crystal & symmetry & theory & ΔH$_{f}$ [eV per atom] \\
\hline
CrRh & Pmma & HSE06 & 0.51 \\